{"formula": "a-In-Zn-O (cation ratio In:Zn = 1:1)", "case": "O atom (bonded to 1 In and 3 Zn at 1.93 to 2.11 Å) (the higher in coupling of 2 such), quenched structure 5, no defects", "xc": "r2SCAN with semicore states", "remark": "such values missed their lab check; a learned potential made the glass", "¹⁷O quadrupole coupling C_Q (eQV_zz/h) [MHz]": -1.48}
{"formula": "gaseous Ru(CO)3(PF3)", "case": "name: tricarbonyl(trifluorophosphine)ruthenium", "xc": "G0W0@ωB97X-D3(BJ)//ωB97X-D3(BJ)", "remark": "not checked against measurements", "ionization energy of occupied level 13, counted from the highest, degenerate levels grouped [eV]": 16.9, "ionization energy of occupied level 14, counted from the highest, degenerate levels grouped [eV]": 17.1, "ionization energy of occupied level 15, counted from the highest, degenerate levels grouped [eV]": 18.4, "ionization energy of occupied level 16, counted from the highest, degenerate levels grouped [eV]": 18.9, "ionization energy of occupied level 17, counted from the highest, degenerate levels grouped [eV]": 19.2, "ionization energy of occupied level 18, counted from the highest, degenerate levels grouped [eV]": 19.4}
{"formula": "5-atom titanium nucleus on the clean monoclinic HfO2(-111) surface", "xc": "r2SCAN+rVV10", "remark": "this method missed its lab check; reactions weren't searched for, so a lower one may exist", "ΔE (surface-bond-breaking vs lowest-energy intact configuration) [eV]": -0.02}
{"formula": "a-SiO2 with 1.4 free OH/nm²", "case": "one impact of a neutral 50 eV Ar atom, incident 75° off normal, on a line 1.09 Å from O 0.7 Å below the top and 0.87 Å from Si 1.7 Å below the top, slab at 0 K", "xc": "r²SCAN", "remark": "not checked against measurements; one trajectory, not a mean; a learned potential made the glass", "energy of the relaxed post-impact slab and all outgoing species at rest, relative to the initial slab plus the isolated projectile [eV]": 2.28}
{"formula": "the aqueous cleavage of the Ge-O bond of GeF3-OSi(OH)3 (a cluster model of a silicate of Ge) by water", "case": "3 further explicit waters, in pure water, associative path", "xc": "ωB97M-V/SMD//B3LYP-D4", "remark": "this method missed its lab check", "G(INT3, adduct) − G(separated reactants) at 25 °C [kJ/mol]": -38.4, "ΔG(INT4) vs. separated reactants (adduct, 25 °C) [kJ/mol]": -16.0, "ΔG(TS5) relative to the separated reactants, Ge-O bond breaking with H transfer, 25 °C [kJ/mol]": -7.7, "free energy of the product complex with respect to the isolated reactants at 25 °C [kJ/mol]": -38.0}
{"formula": "beta-gallium oxide", "sg": "C2/m, #12", "case": "(Hf_Ga–Be_Ga) defect complex, charge-state-specific ground-state geometry", "xc": "HSE", "remark": "the supercell may bias an open shell's anisotropy; not checked against measurements", "biaxial strain coefficient of the formation energy ((001) plane, tensile strain positive) in charge state +1, Fermi energy at the valence-band maximum [meV/%]": 5, "dE_f/dε (uniaxial stress ∥ [100], tensile ε > 0, q = +1, EF = E_VBM) [meV/%]": 3}
{"formula": "cubic scandium oxide", "case": "point defect Si_i", "xc": "HSE", "remark": "a lower state may be missing; a charge may not be stable; the host's gap may be too narrow; this method missed its lab check", "(+2/+1) thermodynamic transition level above the valence band edge [eV]": 4.56, "(+2/+1) thermodynamic transition level below the conduction band edge [eV]": 1.15, "(+1/0) thermodynamic transition level above the valence band edge [eV]": 4.57, "donor ionization energy (+1/0) [eV]": 1.15}
{"formula": "reaction IrCp(CO)2* → Ir(CO)2* + (Cp)* on Ir(111) precovered with 1.2 (Cp) per nm²", "case": "1.61 nm² surface supercell", "xc": "harmonic transition-state theory on RPBE//rev-vdW-DF2", "remark": "an adsorbate's ring lies on the surface, and has nearly left its metal; may be too fast, as any rise to the separated fragments isn't counted", "lg(k_fwd/s⁻¹) at 200 °C": 8.2, "lg(k_fwd/s⁻¹) at 300 °C": 9.1, "lg(k_fwd/s⁻¹) at 400 °C": 9.8}
{"formula": "amorphous-phase Co35W65", "case": "rapid quench from the liquid, moments initialised ferromagnetically", "xc": "GGA-PBEsol", "remark": "not fully relaxed; a learned potential made the glass", "minimum Co–Co pair distance r_min [Å]": 2.23, "shortest Co–W distance [Å]": 2.21, "minimum W–W pair distance r_min [Å]": 2.41}
{"formula": "amorphous In-Ga-Zn oxide (In:Ga:Zn = 3:1:1)", "case": "O atom (bonded to 4 In; 3.20 Å from the defect) at an O vacancy (charge 0; the missing O was bonded to 4 In; nearest metals In at 1.8 Å, In at 2.1 Å, In at 2.4 Å, In at 2.6 Å and In at 3.8 Å)", "xc": "r²SCAN", "remark": "not checked against measurements; a learned potential made the glass; with the core hole its sign may differ", "initial-state O 1s core-level binding energy shift relative to the O average in the defect-free film [eV]": -0.22, "initial-state contribution to the O 1s binding energy shift, referenced to the same atom with no defect present [eV]": -0.11}
{"formula": "amorphous oxide with a metal composition of In:Ga:Zn = 1:2:1", "case": "nearest metal to an H on metal at interstitial H (charge -1)", "xc": "HSE06 ΔSCF on r2SCAN geometries", "remark": "not checked against measurements; a learned potential made the glass; without the cell's charged background, about 0.2 eV higher per unit of positive charge; most sites include a lasting rearrangement of the glass; most sites probably have a lower form", "lower end of the range of Zn 2p binding-energy shifts ΔEb at 12 Zn sites (zero at the Zn mean of the film without defects) [eV]": -0.52, "Zn 2p chemical shift with respect to the average Zn 2p binding energy in the defect-free film, highest of 12 sites where that atom is zinc [eV]": 0.44, "mean Zn 2p binding-energy shift of the 9 sites coordinated by 3 O and 1 H, referenced to the mean for Zn in the defect-free film [eV]": -0.03, "mean Zn 2p binding-energy shift of the 3 sites coordinated by 4 O and 1 H, referenced to the mean for Zn in the defect-free film [eV]": -0.15}
{"formula": "Si–H bond-breaking reaction of the model silicon cluster Si(SiH3)3-H with water in the aqueous phase", "case": "no further explicit waters, etchant at 1 mol/L, direct path with no adduct", "xc": "PBE0-D3(BJ)/SMD//B3LYP-D4", "remark": "this method missed its lab check; the change with temperature is unreliable", "log10(k_Eyring/s⁻¹) per bond at 80 °C in pure water": -14.9, "log10(k_Eyring/s⁻¹) per bond at 160 °C in pure water": -10.5}